Relaxed structures from a DFT study of As on Si's site at the 90° Shockley partial in Si (Fd-3m)

They can include metastable forms and reference structures, such as a clean host or a free molecule. Learned potentials proposed many of the starting structures, and made any amorphous part.

The defect in the dipole's cell (AsSi575, charge +1), relaxed in r2SCAN:
576
Lattice="18.8433 -18.9121 -0.0004 21.0148 18.9121 -0.0003 0 0 15.3992" pbc="T T T"
Si 23.083 -12.989 0.045
Si 18.672 -12.2 0.042
Si 25.257 -12.156 0.035
Si 11.93 -9.846 0.035
Si 14.169 -9.046 0.001
Si 9.706 -5.786 0.049
Si 30.718 5.802 0.049
Si 26.255 9.06 0.001
Si 28.494 9.86 0.035
Si 15.181 12.16 0.037
Si 21.756 12.211 0.042
Si 17.351 12.996 0.045
Si 21.008 -16.15 0.106
Si 16.559 -15.344 0.097
Si 16.457 -12.985 0.051
Si 7.475 -6.654 0.054
Si 9.695 -3.37 0.069
As 31.786 -2.888 0.125
Si 5.067 -2.747 0.112
Si 35.362 2.764 0.111
Si 8.647 2.896 0.128
Si 30.724 3.385 0.068
Si 4.341 3.57 0.104
Si 32.95 6.667 0.054
Si 23.97 13 0.051
Si 17.253 15.347 0.105
Si 23.871 15.359 0.097
Si 19.425 16.165 0.106
Si 37.95 -0.39 0.199
Si 2.482 0.405 0.199
Si 4.739 -0.391 0.265
Si 35.695 0.41 0.265
Si 31.319 -0.546 0.539
Si 9.09 0.618 0.534
Si 29.045 -0.616 1.417
Si 11.36 0.627 1.422
Si 15.744 -0.395 1.687
Si 22.413 -0.384 1.748
Si 18.006 0.396 1.748
Si 24.674 0.41 1.687
Si 26.37 -5.925 1.841
Si 26.426 -3.587 1.795
Si 13.149 -3.472 1.823
Si 19.9 -3.54 1.822
Si 28.645 -2.896 1.795
Si 15.449 -2.741 1.816
Si 22.136 -2.733 1.811
Si 18.285 2.745 1.811
Si 24.971 2.755 1.815
Si 11.776 2.909 1.782
Si 27.271 3.487 1.823
Si 13.991 3.594 1.799
Si 20.521 3.551 1.822
Si 14.054 5.932 1.839
Si 15.294 -9.837 1.931
Si 21.946 -9.843 1.916
Si 28.518 -9.8 1.862
Si 17.526 -9.053 1.917
Si 24.143 -9.037 1.905
Si 30.734 -6.796 1.865
Si 17.559 -6.69 1.874
Si 24.163 -6.693 1.862
Si 13.085 -5.853 1.879
Si 19.792 -5.899 1.864
Si 20.631 5.91 1.864
Si 27.338 5.868 1.879
Si 16.259 6.701 1.862
Si 22.863 6.702 1.874
Si 9.685 6.796 1.857
Si 16.284 9.045 1.906
Si 22.899 9.065 1.918
Si 11.903 9.8 1.862
Si 25.13 9.849 1.931
Si 18.479 9.851 1.917
Si 17.696 -16.139 2.03
Si 19.894 -15.347 2.023
Si 13.091 -13.014 1.985
Si 19.786 -12.991 1.973
Si 15.319 -12.208 1.97
Si 21.984 -12.197 1.963
Si 10.814 -9.023 1.961
Si 10.827 -6.618 1.962
Si 32.914 -6 1.96
Si 6.319 -5.885 1.985
Si 6.245 -3.513 2.024
Si 35.005 -2.748 2.034
Si 8.466 -2.648 2.031
Si 31.958 2.661 2.026
Si 5.438 2.769 2.039
Si 34.182 3.524 2.022
Si 7.567 3.66 2.041
Si 7.506 5.992 1.967
Si 29.596 6.632 1.962
Si 29.61 9.037 1.961
Si 18.446 12.205 1.966
Si 25.107 12.22 1.97
Si 20.642 13.004 1.973
Si 20.536 15.359 2.024
Si 22.732 16.154 2.03
Si 32.892 -3.67 2.091
Si 1.412 -0.398 2.118
Si 39.019 0.413 2.118
Si 34.63 -0.405 2.213
Si 5.805 0.422 2.214
Si 8.085 -0.311 2.394
Si 32.351 0.32 2.411
Si 12.374 -0.304 3.417
Si 28.046 0.319 3.424
Si 25.751 -0.394 3.585
Si 14.668 0.405 3.587
Si 29.646 -3.755 3.74
Si 16.552 -3.538 3.747
Si 23.203 -3.529 3.738
Si 18.814 -2.749 3.743
Si 25.426 -2.737 3.716
Si 12.025 -2.646 3.74
Si 19.082 -0.398 3.679
Si 21.337 0.411 3.679
Si 14.998 2.748 3.715
Si 28.398 2.66 3.737
Si 21.608 2.762 3.743
Si 17.22 3.539 3.739
Si 23.869 3.551 3.747
Si 10.773 3.756 3.732
Si 18.638 -9.84 3.847
Si 25.223 -9.826 3.835
Si 27.42 -9.053 3.79
Si 20.853 -9.047 3.836
Si 14.198 -6.666 3.808
Si 20.884 -6.689 3.793
Si 27.42 -6.733 3.771
Si 29.64 -6.059 3.776
Si 16.453 -5.901 3.794
Si 23.099 -5.885 3.782
Si 17.325 5.896 3.782
Si 23.97 5.914 3.793
Si 10.779 6.062 3.771
Si 12.998 6.737 3.769
Si 19.539 6.699 3.793
Si 26.225 6.679 3.808
Si 13.002 9.057 3.791
Si 19.573 9.058 3.837
Si 15.197 9.834 3.832
Si 21.787 9.852 3.848
Si 16.557 -15.346 3.946
Si 16.456 -12.986 3.901
Si 23.082 -12.991 3.895
Si 18.672 -12.2 3.892
Si 25.255 -12.159 3.885
Si 11.93 -9.846 3.885
Si 14.169 -9.046 3.851
Si 7.475 -6.654 3.904
Si 9.706 -5.786 3.899
Si 9.695 -3.37 3.919
Si 30.728 3.38 3.918
Si 30.72 5.798 3.897
Si 32.95 6.667 3.904
Si 26.255 9.06 3.851
Si 28.494 9.859 3.885
Si 15.172 12.171 3.89
Si 21.755 12.212 3.893
Si 17.345 13.001 3.895
Si 23.97 13 3.901
Si 23.87 15.359 3.947
Si 21.007 -16.151 3.956
Si 31.763 -2.879 3.99
Si 5.067 -2.747 3.962
Si 37.948 -0.391 4.049
Si 2.481 0.405 4.049
Si 35.359 2.761 3.962
Si 8.647 2.897 3.978
Si 4.34 3.568 3.954
Si 17.243 15.352 3.959
Si 19.419 16.165 3.955
Si 4.738 -0.392 4.115
Si 35.691 0.406 4.119
Si 31.33 -0.601 4.395
Si 9.089 0.619 4.384
Si 29.06 -0.616 5.276
Si 11.36 0.628 5.272
Si 15.744 -0.395 5.537
Si 24.677 0.408 5.537
Si 26.429 -3.587 5.65
Si 28.643 -2.898 5.635
Si 22.415 -0.384 5.597
Si 18.006 0.396 5.598
Si 11.776 2.909 5.631
Si 13.991 3.595 5.648
Si 28.518 -9.8 5.712
Si 30.738 -6.792 5.71
Si 17.56 -6.69 5.723
Si 24.162 -6.694 5.712
Si 13.085 -5.853 5.729
Si 19.793 -5.899 5.713
Si 26.367 -5.925 5.69
Si 13.149 -3.472 5.672
Si 19.902 -3.54 5.671
Si 15.45 -2.741 5.666
Si 22.138 -2.733 5.66
Si 18.286 2.745 5.661
Si 24.973 2.753 5.664
Si 27.273 3.485 5.672
Si 20.521 3.551 5.672
Si 14.053 5.933 5.689
Si 20.631 5.91 5.714
Si 27.339 5.866 5.728
Si 16.258 6.704 5.711
Si 22.863 6.702 5.724
Si 9.685 6.796 5.707
Si 11.902 9.804 5.713
Si 13.092 -13.013 5.835
Si 19.786 -12.992 5.823
Si 15.319 -12.206 5.82
Si 21.984 -12.198 5.813
Si 15.295 -9.836 5.78
Si 21.946 -9.844 5.766
Si 17.527 -9.053 5.767
Si 10.815 -9.023 5.811
Si 24.142 -9.038 5.755
Si 10.828 -6.618 5.812
Si 32.915 -5.984 5.818
Si 6.318 -5.885 5.835
Si 7.506 5.991 5.816
Si 29.597 6.63 5.811
Si 16.281 9.049 5.754
Si 29.611 9.035 5.81
Si 22.898 9.065 5.767
Si 25.13 9.849 5.78
Si 18.478 9.854 5.766
Si 18.443 12.208 5.815
Si 25.107 12.22 5.82
Si 20.64 13.004 5.823
Si 17.695 -16.14 5.879
Si 19.892 -15.347 5.873
Si 32.863 -3.654 5.893
Si 6.244 -3.513 5.874
Si 34.988 -2.755 5.891
Si 8.465 -2.648 5.881
Si 31.96 2.663 5.881
Si 5.437 2.768 5.889
Si 34.181 3.527 5.873
Si 7.566 3.66 5.891
Si 20.532 15.359 5.873
Si 22.73 16.153 5.879
Si 1.41 -0.399 5.968
Si 39.017 0.413 5.968
Si 34.621 -0.409 6.065
Si 5.805 0.422 6.064
Si 8.085 -0.311 6.243
Si 32.344 0.327 6.249
Si 12.374 -0.304 7.267
Si 28.045 0.319 7.269
Si 25.752 -0.394 7.437
Si 14.668 0.405 7.436
Si 19.083 -0.398 7.529
Si 21.339 0.41 7.528
Si 27.42 -9.052 7.638
Si 20.884 -6.689 7.643
Si 27.423 -6.732 7.619
Si 29.641 -6.054 7.62
Si 16.453 -5.9 7.643
Si 23.098 -5.885 7.632
Si 29.65 -3.75 7.582
Si 16.553 -3.538 7.596
Si 23.202 -3.529 7.589
Si 18.816 -2.749 7.593
Si 25.423 -2.737 7.566
Si 12.025 -2.646 7.589
Si 14.998 2.749 7.565
Si 28.399 2.66 7.588
Si 21.609 2.761 7.593
Si 17.219 3.54 7.589
Si 23.87 3.551 7.596
Si 10.773 3.756 7.582
Si 17.324 5.898 7.631
Si 23.971 5.913 7.643
Si 10.779 6.061 7.62
Si 12.998 6.737 7.618
Si 19.538 6.7 7.643
Si 13.002 9.057 7.639
Si 23.082 -12.992 7.744
Si 18.672 -12.2 7.741
Si 25.254 -12.159 7.735
Si 11.931 -9.846 7.735
Si 18.638 -9.84 7.697
Si 25.223 -9.826 7.684
Si 14.17 -9.046 7.701
Si 20.853 -9.047 7.686
Si 14.199 -6.665 7.658
Si 9.706 -5.786 7.748
Si 30.719 5.8 7.748
Si 26.225 6.678 7.657
Si 19.572 9.059 7.686
Si 26.256 9.059 7.7
Si 15.198 9.833 7.684
Si 21.786 9.852 7.697
Si 28.495 9.858 7.734
Si 15.171 12.167 7.736
Si 21.754 12.212 7.742
Si 17.343 13.002 7.745
Si 21.006 -16.151 7.806
Si 16.556 -15.346 7.796
Si 16.456 -12.986 7.751
Si 7.475 -6.654 7.754
Si 9.695 -3.37 7.769
Si 31.773 -2.883 7.827
Si 5.065 -2.747 7.812
Si 35.36 2.762 7.811
Si 8.646 2.896 7.828
Si 30.728 3.384 7.768
Si 4.34 3.568 7.803
Si 32.95 6.667 7.753
Si 23.969 13 7.751
Si 17.244 15.354 7.804
Si 23.868 15.359 7.797
Si 19.419 16.164 7.806
Si 37.946 -0.391 7.899
Si 2.48 0.404 7.899
Si 4.738 -0.392 7.965
Si 35.69 0.406 7.964
Si 31.333 -0.605 8.234
Si 9.089 0.618 8.234
Si 29.063 -0.615 9.121
Si 11.36 0.627 9.122
Si 15.744 -0.395 9.386
Si 22.415 -0.384 9.447
Si 18.007 0.396 9.447
Si 24.676 0.408 9.386
Si 26.368 -5.924 9.538
Si 26.43 -3.586 9.498
Si 13.149 -3.472 9.522
Si 19.902 -3.54 9.523
Si 28.643 -2.896 9.476
Si 15.45 -2.74 9.515
Si 22.139 -2.733 9.512
Si 18.285 2.746 9.51
Si 24.973 2.753 9.515
Si 11.776 2.909 9.481
Si 27.273 3.486 9.52
Si 13.99 3.594 9.498
Si 20.521 3.552 9.521
Si 14.053 5.933 9.538
Si 15.295 -9.836 9.63
Si 21.946 -9.844 9.616
Si 28.518 -9.8 9.56
Si 17.527 -9.053 9.617
Si 24.142 -9.038 9.604
Si 30.738 -6.792 9.553
Si 17.56 -6.69 9.573
Si 24.162 -6.694 9.561
Si 13.086 -5.853 9.579
Si 19.793 -5.899 9.564
Si 20.631 5.91 9.562
Si 27.338 5.866 9.578
Si 16.258 6.703 9.562
Si 22.863 6.702 9.573
Si 9.685 6.796 9.557
Si 16.282 9.047 9.604
Si 22.899 9.065 9.616
Si 11.902 9.804 9.561
Si 25.13 9.849 9.63
Si 18.478 9.853 9.616
Si 17.695 -16.14 9.729
Si 19.893 -15.347 9.722
Si 13.092 -13.013 9.684
Si 19.786 -12.992 9.672
Si 15.319 -12.206 9.67
Si 21.984 -12.198 9.663
Si 10.815 -9.023 9.66
Si 10.828 -6.618 9.661
Si 32.914 -5.984 9.664
Si 6.318 -5.885 9.684
Si 32.863 -3.653 9.736
Si 6.244 -3.513 9.723
Si 34.988 -2.755 9.738
Si 8.465 -2.648 9.73
Si 31.96 2.664 9.729
Si 5.437 2.768 9.739
Si 34.181 3.527 9.722
Si 7.566 3.66 9.74
Si 7.506 5.991 9.666
Si 29.596 6.631 9.661
Si 29.611 9.036 9.661
Si 18.443 12.207 9.662
Si 25.107 12.22 9.669
Si 20.64 13.004 9.673
Si 20.532 15.359 9.724
Si 22.729 16.153 9.731
Si 1.41 -0.399 9.818
Si 39.017 0.413 9.817
Si 34.622 -0.409 9.912
Si 5.805 0.422 9.913
Si 8.085 -0.311 10.093
Si 32.344 0.327 10.088
Si 12.374 -0.304 11.116
Si 28.044 0.32 11.112
Si 25.752 -0.393 11.286
Si 14.668 0.405 11.286
Si 29.645 -3.754 11.423
Si 16.552 -3.538 11.446
Si 23.205 -3.529 11.441
Si 18.814 -2.749 11.443
Si 25.428 -2.736 11.416
Si 12.025 -2.646 11.439
Si 19.082 -0.398 11.379
Si 21.338 0.411 11.378
Si 14.998 2.748 11.415
Si 28.397 2.66 11.438
Si 21.608 2.762 11.442
Si 17.22 3.539 11.439
Si 23.869 3.551 11.445
Si 10.773 3.756 11.432
Si 18.638 -9.84 11.547
Si 25.223 -9.826 11.534
Si 27.42 -9.052 11.487
Si 20.853 -9.047 11.536
Si 14.198 -6.665 11.508
Si 20.884 -6.689 11.493
Si 27.421 -6.732 11.466
Si 29.64 -6.058 11.464
Si 16.453 -5.9 11.493
Si 23.099 -5.885 11.482
Si 17.325 5.896 11.481
Si 23.97 5.914 11.492
Si 10.779 6.061 11.47
Si 12.998 6.736 11.468
Si 19.539 6.699 11.492
Si 26.225 6.679 11.507
Si 13.002 9.056 11.487
Si 19.573 9.057 11.535
Si 15.198 9.83 11.535
Si 21.787 9.852 11.547
Si 16.557 -15.345 11.646
Si 16.456 -12.986 11.601
Si 23.082 -12.991 11.594
Si 18.672 -12.2 11.591
Si 25.255 -12.159 11.585
Si 11.93 -9.846 11.584
Si 14.169 -9.046 11.551
Si 7.475 -6.654 11.604
Si 9.706 -5.786 11.598
Si 9.695 -3.37 11.619
Si 30.727 3.382 11.617
Si 30.719 5.8 11.599
Si 32.95 6.667 11.603
Si 26.255 9.06 11.55
Si 28.494 9.859 11.584
Si 15.174 12.166 11.578
Si 21.755 12.212 11.591
Si 17.345 13 11.595
Si 23.97 13 11.601
Si 23.87 15.359 11.646
Si 21.007 -16.151 11.655
Si 31.761 -2.875 11.663
Si 5.067 -2.747 11.662
Si 37.948 -0.391 11.749
Si 2.481 0.405 11.748
Si 35.36 2.763 11.66
Si 8.646 2.896 11.678
Si 4.34 3.568 11.653
Si 17.241 15.352 11.65
Si 19.418 16.164 11.659
Si 4.738 -0.392 11.814
Si 35.691 0.407 11.81
Si 31.329 -0.598 12.077
Si 9.09 0.618 12.083
Si 29.061 -0.603 12.969
Si 11.36 0.627 12.971
Si 15.744 -0.395 13.236
Si 24.674 0.41 13.234
Si 28.649 -2.886 13.316
Si 22.413 -0.384 13.297
Si 18.006 0.396 13.297
Si 11.776 2.909 13.331
Si 13.991 3.594 13.348
Si 28.518 -9.801 13.41
Si 30.734 -6.797 13.398
Si 17.559 -6.69 13.423
Si 24.163 -6.693 13.412
Si 13.085 -5.853 13.428
Si 19.792 -5.899 13.413
Si 26.37 -5.924 13.387
Si 26.433 -3.586 13.353
Si 13.149 -3.472 13.372
Si 19.9 -3.54 13.372
Si 15.45 -2.741 13.365
Si 22.136 -2.733 13.36
Si 18.286 2.745 13.36
Si 24.971 2.755 13.364
Si 27.271 3.488 13.369
Si 20.521 3.551 13.371
Si 14.054 5.932 13.388
Si 20.631 5.91 13.413
Si 27.338 5.868 13.428
Si 16.259 6.701 13.411
Si 22.863 6.702 13.423
Si 9.685 6.795 13.407
Si 11.903 9.799 13.411
Si 13.091 -13.013 13.534
Si 19.787 -12.991 13.522
Si 15.319 -12.207 13.52
Si 21.984 -12.197 13.513
Si 15.294 -9.836 13.48
Si 21.947 -9.843 13.466
Si 17.526 -9.053 13.467
Si 10.814 -9.023 13.51
Si 24.143 -9.037 13.454
Si 10.827 -6.618 13.511
Si 32.915 -6.009 13.519
Si 6.319 -5.885 13.534
Si 32.892 -3.678 13.53
Si 7.506 5.991 13.516
Si 29.596 6.632 13.51
Si 16.284 9.045 13.453
Si 29.61 9.037 13.51
Si 22.899 9.065 13.467
Si 25.13 9.849 13.48
Si 18.479 9.851 13.465
Si 18.446 12.205 13.511
Si 25.107 12.22 13.519
Si 20.642 13.004 13.522
Si 17.696 -16.139 13.579
Si 19.894 -15.347 13.572
Si 6.245 -3.513 13.573
Si 35.001 -2.748 13.597
Si 8.466 -2.648 13.58
Si 31.958 2.665 13.582
Si 5.438 2.769 13.589
Si 34.183 3.526 13.572
Si 7.567 3.66 13.59
Si 20.536 15.359 13.572
Si 22.733 16.154 13.579
Si 1.412 -0.398 13.667
Si 39.019 0.413 13.666
Si 34.629 -0.403 13.764
Si 5.805 0.422 13.763
Si 8.085 -0.311 13.943
Si 32.351 0.325 13.927
Si 12.374 -0.304 14.966
Si 28.038 0.325 14.961
Si 25.746 -0.391 15.136
Si 14.668 0.405 15.136
Si 19.082 -0.398 15.229
Si 21.337 0.411 15.228
Si 27.425 -9.048 15.338
Si 20.883 -6.689 15.343
Si 27.423 -6.725 15.318
Si 29.655 -6.068 15.319
Si 16.453 -5.901 15.343
Si 23.098 -5.885 15.331
Si 29.604 -3.762 15.282
Si 16.552 -3.538 15.296
Si 23.2 -3.529 15.289
Si 18.813 -2.749 15.293
Si 25.422 -2.735 15.264
Si 12.025 -2.646 15.289
Si 14.998 2.748 15.265
Si 28.394 2.664 15.288
Si 21.608 2.762 15.292
Si 17.22 3.539 15.289
Si 23.869 3.551 15.295
Si 10.773 3.756 15.282
Si 17.325 5.895 15.331
Si 23.97 5.914 15.343
Si 10.779 6.061 15.32
Si 12.998 6.735 15.318
Si 19.539 6.699 15.342
Si 13.002 9.055 15.338
Si 18.638 -9.84 15.397
Si 25.226 -9.821 15.384
Si 20.853 -9.047 15.385
Si 14.198 -6.666 15.358
Si 26.224 6.679 15.357
Si 19.573 9.057 15.386
Si 15.199 9.826 15.384
Si 21.787 9.852 15.397
